Formula	System	Functional	Remark	Bader charge on the attacked Mg atom [e]	net atomic charge of the leaving O from Bader analysis [e]	QTAIM charge of the molecule's O atom [e]	Bader charge q(H) of the transferred atom [e]
a-MgSiO₃	reaction Mg-O + H2O → Mg-OH + H-O of one molecule with one Mg-O bond, at one 3.04 Å bond picked as typical, with the attacked Mg bonded to 5 O, and the leaving O to 2 Si at angles of 77° and 149° to the bond, with the molecule beside it, before it reacts	r2SCAN+rVV10	a learned potential made the glass; other bonds change too	1.72	-1.64	-1.33	0.65
a-CaMgSi₂O₆	reaction Mg-O + H2O → Mg-OH + H-O of one molecule with one Mg-O bond, at one 2.01 Å bond picked as typical, with the attacked Mg bonded to 6 O, and the leaving O to 1 Si, 2 Mg and 1 Ca at angles of 100°, 110° and 126° to the bond, at the transition state	r2SCAN+rVV10	a learned potential made the glass; other bonds change too; the attacked bond doesn't fully break	1.67	-1.50	-1.40	0.63